Simulation summary

Task: estimate the LDA result for the (010) surface of InGaAl2Sb4 in Cm (4.4 Å film).
Answer: EA 3.95 eV

Q: What does r²SCAN+D4 give for monoclinic P₂Se₃ in C2/m?
A: The calculated energy band gap is 0.16 eV.

Task: estimate the revPBE result for neutral silicon on the carbon site (Si_C) (site 2 of 6) in trigonal PbSi₅C₆ in P3m1 (36-atom host supercell, chemical potentials taken from the elemental phases) (remark: doubtful: it includes the strain energy of another functional's geometry).
Answer: defect formation energy 3.27 eV

Q: What does PBE0@PBE give for MgS in P63mc?
A: The calculated smallest direct gap is 5.220 eV.

Q: What does GGA-PBE give for a neutral lithium monovacancy (V_Li) in orthorhombic LiC in Immm (32-atom host supercell)?
A: The calculated maximum gap around the Fermi energy is 3.317 eV and the calculated gap between the highest occupied and lowest unoccupied levels is 0.000 eV.

Q: What does r²SCAN+D3(BJ) give for a two-dimensional crystal of monoclinic WMoS₂Se₂ in Cm (2 layers thick) (remark: doubtful)?
A: The EA is 3.70 eV.

Q: What does GGA-PBE give for hexagonal YPdAl?
A: The heat of formation is -0.88 eV atom⁻¹.

Q: What does GGA-PBEsol give for a neutral nitrogen monovacancy (V_N) (site 1 of 4) in rhombohedral AlBN₂ in R3m (32-atom host supercell) (remark: doubtful: the moment doesn't fit the electron count, so bands are partly filled on this k-mesh)?
A: The total spin magnetic moment of the cell is 0.879 μB and the largest atomic spin magnetic moment is 0.075 μB.